PET-OMAD-S (machine-learned potential) run on ScYSrTe₄ in P2/m, #10, +0.8% biaxial strain in the (001) plane finished: minimum optical phonon frequency ω_min at the Γ point (imaginary modes negative) = 46.18 1/cm
PBEsol+D3(BJ) run on HfBa₂Se₄ in I4/mmm, #139, +0.5% biaxial strain in the (001) plane (remark: without LO-TO splitting) finished: top zone-centre optical mode = 253 1/cm
DFT-HSE06 run on Cu₃Ba₂Se₅ in Cmmm, #65 finished: volume = 27.6 Å3/atom
DFT-HSE06 run on NiSbTe in Pmn2₁, #31 finished: E_form = -0.27 eV per atom
DFT-r2SCAN run on CaNaP in F-43m, #216 finished: average ε_∞ = 5.361, n_∞ (orientational average) = 2.315, double refraction (n_e − n_o) = 0.000
DFT-r2SCAN run on Al₃GaAsSb₃ in R3m, #160, +3% uniaxial strain along [1-100], other dimensions held finished: mean distance to the closest neighbouring atom = 2.606 Å, shortest Ga–neighbor distance in the first coordination shell = 2.655 Å, longest Ga bond length in the first coordination shell = 2.679 Å
DFT-HSE06 run on CdZnK₂STe₂ in Cm, #8 (remark: doubtful: it includes the strain energy of another functional's geometry) finished: energy of mixing ΔE_mix (reference states: K₂Cd₂STe₂ and K₂Zn₂STe₂, both in space group C2/m) = 5.921 meV/atom
DFT-HSE06 run on CuCo₄Zr₅ in P4/mmm, #123 finished: E_form = 0.02 eV per atom